Simulation summary

According to PET-OMAD-S+D3(BJ) (machine-learned potential), In8Te3Se3S2 in P3m1 (+4.5% shear strain between [1-100] and [0001]) has an energy relative to the unstrained cell of 1.685 meV/atom and a shear stress of 0.369 GPa.
At the r²SCAN level, a freestanding sheet of WPI (biaxially strained in plane by +3%) shows an energy relative to the unstrained cell of 16.57 meV/atom and a mean in-plane stress, positive in tension of 2.692 N/m.
According to PET-OMat-S (machine-learned potential), Zr3Ti4N7 in Immm (-3% biaxial strain in the (100) plane) has an energy relative to the unstrained cell of 31.30 meV/atom and a mean in-plane stress, positive in tension of -16.34 GPa.
At the PBE+D3(BJ) level, antifluorite Na2S in Fm-3m (+1% biaxial strain in the (001) plane) shows an energy relative to the unstrained cell of 0.722 meV/atom and a mean in-plane stress, positive in tension of 0.632 GPa.
According to GFN1-xTB (tight binding), Ti2CN in P4/mmm (-1% [100] uniaxial strain) has an energy relative to the unstrained cell of 0.843 meV/atom and a uniaxial stress, positive in tension of -3.274 GPa.
At the TPSS level, YSc6N7 in C2/m (+1% biaxial strain in the (010) plane) shows an energy relative to the unstrained cell of 2.685 meV/atom and a mean in-plane stress, positive in tension of 4.406 GPa.
At the SevenNet-l3i5 (machine-learned potential) level, Na2TaNbO6 in R3 (-1% biaxial strain in the (0001) plane) shows an energy relative to the unstrained cell of 2.282 meV/atom and a mean in-plane stress, positive in tension of -2.747 GPa.
At the vdW-DF level, PbSnTe2 in P4/mmm (+0.75% uniaxial strain along [100]) shows an energy relative to the unstrained cell of 0.254 meV/atom and a uniaxial stress, positive in tension of 0.334 GPa.
At the GGA-PBE level, Al3TiC3 in P63/mmc (+2% equibiaxial strain in (0001), other strain components zero) shows an energy relative to the unstrained cell of 13.03 meV/atom and a mean in-plane stress, positive in tension of 9.028 GPa.
According to PET-OMat-S (machine-learned potential), MoCo2B4 in Immm (-3% uniaxial strain along [001]) has an energy relative to the unstrained cell of 13.05 meV/atom and a uniaxial stress, positive in tension of -17.22 GPa.
According to LDA, Ge4SSeTe2 in Pm (-3% equibiaxial strain in (001), other strain components zero) has an energy relative to the unstrained cell of 16.88 meV/atom and a mean in-plane stress, positive in tension of -3.899 GPa.
According to PET-MAD-S 1.6 (machine-learned potential), NbScLi4N4 in P2/m (-2% [100] uniaxial strain) has an energy relative to the unstrained cell of 2.397 meV/atom and a uniaxial stress, positive in tension of -4.176 GPa.
At the r²SCAN level, CaLaAuSi3 in Amm2 (-2.25% biaxial strain in the (001) plane) (remark: doubtful) shows an energy relative to the unstrained cell of 10.95 meV/atom.
According to GGA-PBE, ordered Ge0.75Sn0.25 in P-3m1 (under biaxial strain of +1.6% in the (0001) plane) has an energy relative to the unstrained cell of 4.688 meV/atom and a mean in-plane stress, positive in tension of 1.816 GPa.
According to PET-MAD-S 1.6 (machine-learned potential), a freestanding sheet of carbon (biaxially strained in plane by +1.5%) has an energy relative to the unstrained cell of 11.92 meV/atom and a mean in-plane stress, positive in tension of 4.793 N/m.
According to SevenNet-l3i5 (machine-learned potential), TiMoSi4 in Amm2 (-2.4% biaxial strain in the (100) plane) has an energy relative to the unstrained cell of 6.280 meV/atom and a mean in-plane stress, positive in tension of -2.860 GPa.
At the Buckingham (force field) level, titania(B) in C2/m (+1.5% [010] uniaxial strain) shows an energy relative to the unstrained cell of 2.414 meV/atom and a uniaxial stress, positive in tension of 4.264 GPa.
At the PET-MAD-S 1.6 (machine-learned potential) level, InGaN2 in P3m1 (+1.2% uniaxial strain along [1-100]) shows an energy relative to the unstrained cell of 1.104 meV/atom and a uniaxial stress, positive in tension of 2.304 GPa.
According to r²SCAN, STO in Amm2 (under biaxial strain of -2% in the (010) plane) (remark: doubtful) has an energy relative to the unstrained cell of 12.86 meV/atom and a mean in-plane stress, positive in tension of -8.559 GPa.
According to GGA-PBE, CuAu-I ordered In0.5Ga0.5As in P-4m2 (+3% [110] uniaxial strain) has an energy relative to the unstrained cell of 4.028 meV/atom and a uniaxial stress, positive in tension of 1.750 GPa.
At the r2SCAN+D3(BJ) level, beta-tetraphosphorus pentasulfide (strained +5.4% in shear between [100] and [010]) shows an energy relative to the unstrained cell of 2.157 meV/atom and a shear stress of 0.553 GPa.
At the PET-OMat-S (machine-learned potential) level, KTO in Pm-3m (uniaxial [111] strain of -4.5%, laterally clamped) shows an energy relative to the unstrained cell of 27.61 meV/atom and a uniaxial stress, positive in tension of -15.62 GPa.
At the PET-OMat-S (machine-learned potential) level, ordered Hf0.5Ti0.5N in P4/mmm (under biaxial strain of -1% in the (100) plane) shows an energy relative to the unstrained cell of 3.180 meV/atom and a mean in-plane stress, positive in tension of -4.817 GPa.
According to MACE-MPA-0 (machine-learned potential), Y3Sc2AlN6 in P3m1 (-1% biaxial strain in the (0001) plane) has an energy relative to the unstrained cell of 3.328 meV/atom and a mean in-plane stress, positive in tension of -4.321 GPa.
At the PBE+D3(BJ) level, MoW3S8 in Imm2 (+1.2% uniaxial strain along [001]) shows an energy relative to the unstrained cell of 1.710 meV/atom and a uniaxial stress, positive in tension of 2.725 GPa.
According to PET-MAD-S 1.6 (machine-learned potential), trigonal LN (+2.4% equibiaxial strain in (11-20), other strain components zero) has an energy relative to the unstrained cell of 9.606 meV/atom and a mean in-plane stress, positive in tension of 5.631 GPa.
According to PBE+D3(BJ), CdAsTe3 in C2/m (under biaxial strain of -1% in the (001) plane) has an energy relative to the unstrained cell of 1.296 meV/atom and a mean in-plane stress, positive in tension of -0.616 GPa.
At the PET-OMAD-S (machine-learned potential) level, Pt7Cu in Fm-3m (-0.5% [110] uniaxial strain) shows an energy relative to the unstrained cell of 0.219 meV/atom and a uniaxial stress, positive in tension of -1.016 GPa.
At the GGA-PBE level, Fe2Si5 in P4/mmm (+3% equibiaxial strain in (001), other strain components zero) shows an energy relative to the unstrained cell of 25.08 meV/atom and a mean in-plane stress, positive in tension of 9.339 GPa.
According to PET-OMat-S (machine-learned potential), SnGe3Si2N8 in Pm (under biaxial strain of +1% in the (001) plane) has an energy relative to the unstrained cell of 2.009 meV/atom and a mean in-plane stress, positive in tension of 2.546 GPa.
At the Stillinger-Weber (force field) level, wurtzite cadmium sulphide in P63mc (+3% [11-20] uniaxial strain) shows an energy relative to the unstrained cell of 6.975 meV/atom and a uniaxial stress, positive in tension of 2.966 GPa.
At the PBEsol+D3(BJ) level, rh-indium(III) oxide (under biaxial strain of +2% in the (0001) plane) shows an energy relative to the unstrained cell of 9.649 meV/atom and a mean in-plane stress, positive in tension of 5.981 GPa.